Simulation summary

According to r²SCAN, Ni5Zn3 (Cmmm) has a formation energy of -0.16 eV per atom.